First-principles data

gaseous SiH2(N(CH3)2)(OCH2CH3) by ωB97X-D3(BJ) => molecular dipole moment 2.01 D
gaseous Fe2(C4H8Se2)(CO)6 (C4H8Se2 has SMILES CC(C[Se-])C[Se-]), from the crystal with space group Pnma, 4 formula units per primitive cell by rev-vdW-DF2 => molecular dipole moment 5.57 D, lowest normal-mode frequency (harmonic) 24 cm-1, mean distance between bonded iron and carbon atoms 1.768 Å, mean distance between bonded iron and selenium atoms 2.382 Å, mean bridged Fe–Fe separation 2.555 Å
gaseous Nb(OH)F4 by ωB97X-D3(BJ) => molecular dipole moment 2.24 D
gaseous Pt(CH3)2Cl2(CO)2 by ωB97X-D3(BJ) => molecular dipole moment 1.60 D
gaseous W(OH)(SH)F4 by ωB97X-D3(BJ) => molecular dipole moment 3.34 D
gaseous Sb(SMe)3, name: tris(methanethiolato)antimony by ωB97M-V without VV10//ωB97X-D3(BJ) => molecular dipole moment 1.03 D
gaseous In(C9H15O2)3 (C9H15O2 has SMILES CCCCC(C(C)=O)=C(C)[O-]), derived from a hypothetical crystal (space group P-1, 2 formula units per primitive cell) with the packing of the Co analogue by rev-vdW-DF2 => molecular dipole moment 2.33 D, mean distance between bonded indium and oxygen atoms 2.153 Å
gaseous Ir(CH3N(CH3)NH)(CO)3 by ωB97X-D3(BJ) => molecular dipole moment 1.92 D
gaseous Ti(C12H21Si)2 (C12H21Si has SMILES Cc1c(C)c([Si](C)(C)C)[c-](C)c1C), from the crystal with space group Cmce, 2 formula units per primitive cell by rev-vdW-DF2 => molecular dipole moment 0.50 D, mean distance between bonded titanium and carbon atoms 2.330 Å
gaseous Ru(HCOO)(MeCp) by ωB97X-D3(BJ) => molecular dipole moment 1.98 D
gaseous CuC8F12H6O5P, the monomer of Cu4(C6H6F9O3P)4(O2CCF3)4 (C6H6F9O3P has SMILES FC(F)(F)COP(OCC(F)(F)F)OCC(F)(F)F), from the crystal structure (C2/c, Z = 2, primitive cell), disordered in reality, modelled as ordered by rev-vdW-DF2 => molecular dipole moment 6.68 D
gaseous Ti(CH3CH(CH3)O)3(NH2NH) by ωB97X-D3(BJ) => molecular dipole moment 2.18 D
gaseous NiC10F12H2O4, the monomer of Ni3(hfac)6, from the crystal structure (P21/c, Z = 4, primitive cell), disordered in reality, modelled as ordered by rev-vdW-DF2 => molecular dipole moment 0.01 D
gaseous WHEt5, name: pentaethylhydridotungsten by ωB97M-V without VV10//ωB97X-D3(BJ) => molecular dipole moment 1.13 D
gaseous Y(phen)(acac)3, derived from a hypothetical crystal (space group P21/c, 4 formula units per primitive cell) with the packing of the Er analogue by rev-vdW-DF2 => molecular dipole moment 6.27 D, mean distance between bonded yttrium and oxygen atoms 2.312 Å, mean distance between bonded yttrium and nitrogen atoms 2.583 Å
gaseous CoH(OOSi(OSiH3)3)Cp(CO) by ωB97X-D3(BJ) => molecular dipole moment 6.29 D
gaseous Ir((CH3)3CNH)(CO)3 by ωB97X-D3(BJ) => molecular dipole moment 1.48 D
gaseous Nb(CH3S)Cl4 by ωB97X-D3(BJ) => molecular dipole moment 2.29 D
gaseous Sn(CH3CH2O)Cl3 by ωB97X-D3(BJ) => molecular dipole moment 2.18 D
gaseous Ru(NH2)Cl3 by ωB97X-D3(BJ) => molecular dipole moment 4.55 D
gaseous BiF5, from the I4/m structure with 1 formula unit per primitive unit cell by rev-vdW-DF2 (remark: the crystal's bond lengths may be wrong, to judge by measurements) => molecular dipole moment 0.00 D, lowest normal-mode frequency (harmonic) 68 cm-1
gaseous Sr(C2H12B2N)2(dme) (C2H12B2N has SMILES [BH3-][N+]([BH3-])(C)C), derived from a hypothetical crystal (space group P-1, 4 formula units per primitive cell) with the packing of the Ca analogue by rev-vdW-DF2 => molecular dipole moment 6.19 D, mean distance between bonded strontium and oxygen atoms 2.600 Å, mean distance between bonded strontium and boron atoms 2.895 Å
gaseous Y(C9H15O2)3(bipy) (C9H15O2 has SMILES CC(C)C(=O)C=C([O-])C(C)C), derived from a hypothetical crystal (space group P-1, 4 formula units per primitive cell) with the packing of the Er analogue by rev-vdW-DF2 => molecular dipole moment 6.07 D, mean distance between bonded yttrium and oxygen atoms 2.309 Å, mean distance between bonded yttrium and nitrogen atoms 2.569 Å
gaseous V(BCl2O)Cl4 by ωB97X-D3(BJ) => molecular dipole moment 0.88 D
gaseous Ir(SiClF2)Cl2 by ωB97X-D3(BJ) => molecular dipole moment 1.75 D
gaseous W(CH3O)3Br2 by ωB97X-D3(BJ) => molecular dipole moment 2.74 D
gaseous Rh(Me-amd)Cl2(CO)2, Me-amd: N,N'-dimethylacetamidinate by ωB97X-D3(BJ) (remark: a species has a lower, rearranged form) => molecular dipole moment 2.90 D
gaseous triplet CuHBrCl by ωB97X-D3(BJ) (remark: a species has a lower, rearranged form; a species is a high-lying triplet, not what would really form) => molecular dipole moment 1.53 D
gaseous Ti(GeH2Br)Br3 by ωB97X-D3(BJ) => molecular dipole moment 3.14 D
gaseous MoCp2I2 by ωB97X-D3(BJ) => molecular dipole moment 8.01 D
gaseous Cu(CH3O)(vtms), vtms: vinyltrimethylsilane, SiC5H12 by ωB97X-D3(BJ) => molecular dipole moment 4.97 D
gaseous IrCl2F4 by ωB97X-D3(BJ) => molecular dipole moment 2.54 D